Computed values

TiNb7Al4C4 (P3m1) / PBEsol / second-order elastic constant C33 296.8 GPa / second-order elastic constant C44 141.7 GPa / Hill-averaged Poisson ratio 0.227
Sr2Pd3ZnSi4 (P-4m2) / PBEsol / second-order elastic constant C33 148.1 GPa / second-order elastic constant C44 55.45 GPa / Hill-averaged Poisson ratio 0.317
Ti4Cu3 (P6/mmm) / PBEsol / second-order elastic constant C33 220.2 GPa / second-order elastic constant C44 54.94 GPa / ω_max(Γ) of the simulation cell 315.6 cm^-1 / Hill-averaged Poisson ratio 0.327 / polycrystalline longitudinal elastic wave velocity v_l 5.764 km s⁻¹ / polycrystalline transverse sound velocity 2.920 km s⁻¹
MgRuO3 (P6322) / PBEsol / second-order elastic constant C33 480.6 GPa / second-order elastic constant C44 54.22 GPa / ω_max(Γ) of the simulation cell 674.0 cm^-1 / Hill-averaged Poisson ratio 0.286 / polycrystalline longitudinal elastic wave velocity v_l 6.479 km s⁻¹ / polycrystalline transverse sound velocity 3.547 km s⁻¹